At the RPBE level, the (110) O4 Si1 Sn1 surface (space group C2221, No. 20) (10.2 Å slab) shows an ionization potential of 8.21 eV. At the PBE level, a (010)-cut slab of titanium monosilicide (TiSi) (approximately 13 Å thick, with Zr on the outermost Ti sites) shows a density of states within about 0.2 eV of the Fermi level of 0.658 states/eV per atom. According to HSE06@PBE, a (11-20)-cut slab of Cd1 Hg1 S2 (~8 Å thick ({110} of the parent cubic lattice), outermost S replaced by Se) has an electron affinity of 4.34 eV. At the PBE level, a neutral Cr-on-Mn antisite in MnCr2O4 (space group Fd-3m) (28-atom cell) shows a mean outward shift of the defect site's first shell of neighbours of -0.017 Å and a largest shift of a host atom of 0.017 Å. At the PBE level, a neutral vacancy on the iridium sublattice (site 1 of 2) in Ir3 O8 Ti1 (space group P2/m, No. 10) (24-atom simulation cell) shows a density of states within about 0.4 eV of the Fermi level of 0.475 states/eV per atom. According to LDA, the (100) C1 Si9 surface (space group Imm2, No. 44) (5.5 Å slab) (remark: doubtful: it includes the strain energy of another functional's geometry) has a surface energy of 1.42 J/m². At the r²SCAN level, the (010) surface of SnGeN2 (space group Ima2) (3.8 Å film) (remark: doubtful: it includes the strain energy of another functional's geometry) shows a surface energy of 1.21 J/m². According to PBEsol, Al3 As2 Ga3 P4 (space group Cm, No. 8) has a volume of 21.1 Å³ per atom. According to r²SCAN, the (110) sphalerite-type cadmium telluride surface (9.2 Å slab) has an electron affinity of 3.59 eV. When CdTe (zinc blende, F-43m) is measured, the electron affinity is 4.28 eV (300 K). At the r²SCAN level, the (0001) surface of hexagonal Na3Bi (space group P63/mmc) (9.6 Å film) shows an electron affinity of 2.36 eV. According to RPBE+D3, a (101) film of CuO (about 10 Å thick, with S for the outermost O) has a work function of 5.22 eV. According to LDA, a two-dimensional (2D) nanosheet of H4 Mo1 N2 Si1 (space group Amm2, No. 38) (2 layers thick) has an ionization potential of 6.36 eV. According to RPBE, Ag1 Al1 (space group Pmmn, No. 59) (with -1.2% equibiaxial strain applied parallel to (010)) has a density of states within about 0.4 eV of the Fermi level of 0.274 states/eV per atom. According to PBE, the (100) Ge1 Si5 W3 surface (space group Fmm2, No. 42) (6.8 Å slab) (remark: doubtful: it includes the strain energy of another functional's geometry) has a surface energy of 2.15 J/m². According to MACE-MPA-0 (machine-learned potential), the (100) Nd1 Rh2 Si2 surface (space group I4/mmm, No. 139) (8.1 Å slab) has a surface energy of 1.51 J/m². According to r2SCAN+D3(BJ), a two-dimensional (2D) nanosheet of Pb1 Te2 Zn1 (space group P63mc, No. 186) (2 layers thick) (remark: doubtful) has an electron affinity of 4.02 eV.